First-principles data

Li on Zr's site in monoclinic ZrO2 (P21/c) (charge -2, spin 1/2, about C1 symmetry, nucleus: Zr with 7 O at 2.03 to 2.25 Å, 2.17 Å from the atom with the most spin) was studied in HSE06 (remark: this charge is never the stable one; the isotropic part lacks core polarization), where its ⁹¹Zr dipolar hyperfine term T (A∥ = a_iso + 2T) equals 0.73 MHz.
Within HSE06, C on O's site next to Sr on Hf's site in HfZrO4 (Pc) (polar orthorhombic phase, Hf and Zr in alternate (001) planes, charge -1, spin 1/2, on the O site with 2 Hf and 1 Zr at a mean 2.11 Å, about C1 symmetry, nucleus: Zr with 7 O at 2.05 to 2.30 Å, 3.55 Å from the atom with the most spin) (remark: the isotropic part lacks core polarization) is found to have a ⁹¹Zr dipolar hyperfine term T (A∥ = a_iso + 2T) of -1.28 MHz.